Calculated properties

We ran PBEsol on Be2ZnCdTe4 in Pm (remark: without LO-TO splitting) and found that its highest zone-center phonon frequency is 481 cm⁻¹. When Nb2WB6 in R-3m is calculated with HSE06, the calculated band gap is 0.00 eV. We ran r2SCAN+D3(BJ)-ATM on SrScInSnO6 in R3 and found that its static dielectric constant is 12.7. When InAl7N5AsP2 in Pm (+2% [010] uniaxial strain, lateral dimensions fixed) is calculated with GW (G₀W₀@HSE06), the calculated band gap is 1.12 eV. When WCu2Ag in P4/mmm is calculated with r2SCAN, the density is 12.40 g/cm³, the mean distance to the nearest neighbour is 2.689 Å, the lattice constant a is 2.695 Å, the lattice constant c is 7.725 Å and the mean distance from the Cu site to its 12 nearest neighbours is 2.707 Å. When Mg2SiO4 in Cmc21 is calculated with DD-PBE0+SOC, the calculated band gap is 8.30 eV. Measurements on Mg2SiO4 (forsterite, Pnma) find a band gap of 8.8 eV (298 K, approximate value). We ran r2SCAN on Ba2CuO3 in Immm (-1% uniaxial strain along [001]) and found that its volume is 17.0 Å³ per atom. When AlGaSe5 in I-4 (at 2 GPa) is calculated with PBEsol+D3(BJ), the volume is 21.1 Å³ per atom. We ran PBEsol on RhPdAs in P4/nmm (remark: without LO-TO splitting) and found that its highest zone-center phonon frequency is 296 cm⁻¹. We ran HSE06 on Cd2MgSTe2 in P3m1 and found that its calculated smallest direct gap is 1.323 eV. When MgCdSSe in P3m1 (at 4 GPa) is calculated with TPSSh, the volume is 24.3 Å³ per atom. When TiZrSnC in P-6m2 is calculated with PBEsol, the lowest optical phonon at the zone centre (negative if imaginary) is 68.74 cm⁻¹, the resistivity from phonons at 300 K (in the basal plane) is 13.87 μΩ cm, the resistivity from phonons at 300 K (along c) is 44.28 μΩ cm, the electron-phonon coupling constant λ is 0.310 and the electrons' mean free path at 300 K is 8.801 nm. We ran r2SCAN on LaMnFeSi2 in I-4m2 and found that its lattice constant a is 4.114 Å, its lattice constant c is 10.60 Å, its density is 5.662 g/cm³ and its mean distance to the nearest neighbour is 2.620 Å. When SrCoO6Br in P312 (at the lattice parameters of SrCoO6I) is calculated with HSE06 (remark: without LO-TO splitting), the highest zone-center phonon frequency is 704 cm⁻¹. When ZrPtPdZn in I-4m2 is calculated with optB88-vdW, the formation energy is -0.81 eV per atom. We ran r2SCAN on CsCoO2 in P4/nmm (remark: not the ground state; doubtful) and found that its mean electron effective mass is 4.22 electron masses. When La2Sc3P4As in Imm2 (+1.6% biaxial strain in the (010) plane) is calculated with CHGNet 0.3.0 (machine-learned potential) (remark: without LO-TO splitting), the highest zone-center phonon frequency is 244 cm⁻¹. We ran HISS on L12 Pd3Sn (under biaxial strain of +3% in the (110) plane, other dimensions fixed) and found that its energy relative to the unstrained cell is 31.08 meV/atom and its mean in-plane stress, positive in tension is 8.932 GPa. When RuAsP in Pmn21 (+3% biaxial strain in the (001) plane, other dimensions held) is calculated with PBEsol, the calculated band gap is 0.40 eV. When unstrained RuAsP (phase not stated) is measured, the band gap is 0.8 eV. When Na2LiAg3C6 in R32 is calculated with HSE06, the volume is 20.5 Å³ per atom. When BeAg2SnSe4 in I-4 is calculated with PET-MAD-S 1.6 (machine-learned potential), the bulk modulus is 52 GPa. We ran HSE06 on ZnSnO3 in Amm2 and found that its volume is 16.8 Å³ per atom. When B5AlAs2Sb4 in P3m1 is calculated with r2SCAN, the density is 5.470 g/cm³, the mean distance to the nearest neighbour is 2.215 Å, the lattice constant a is 3.680 Å, the lattice constant c is 18.58 Å and the mean distance from the B site to its 4 nearest neighbours is 2.231 Å. We ran r2SCAN on MgCd2ZnSe4 in P-42m and found that its formation energy is -0.95 eV per atom. When AuSbS3 in Cmc21 is calculated with HSE06+D3(BJ), the volume is 22.7 Å³ per atom. When HfZrMo2Si2 in I4mm is calculated with PET-MAD-S 1.6 (machine-learned potential) (remark: without LO-TO splitting), the highest zone-center phonon frequency is 362 cm⁻¹. When delafossite CuInO2 in R-3m (+1% uniaxial strain along [0001]) is calculated with r2SCANh, the calculated smallest direct gap is 2.097 eV. When NaScCdH6 in P-6 is calculated with r2SCAN+SOC, the volume is 9.9 Å³ per atom. When Sc2TeS in R3m is calculated with PET-OMat-S (machine-learned potential), the volume is 21.3 Å³ per atom. When Zn3Si in Pmm2 (at the lattice parameters of Cu3Si) is calculated with PBEsol, the mean distance to the nearest neighbour is 2.480 Å and the mean distance from the Zn site to its 12 nearest neighbours is 2.544 Å. We ran mBEEF on InGaAs2 in P3m1 (at the lattice parameters of InGaSb2) and found that its calculated band gap is 0.00 eV. Measurements on Ga0.5In0.5As (alloy, F-43m) find a band gap of 0.72 eV (polycrystal, 300 K, direct, n = 5e16 to 2.5e18 cm-3, photoconductivity). We ran r2SCAN on Pb3HgSTe3 in R3m and found that its volume is 31.0 Å³ per atom.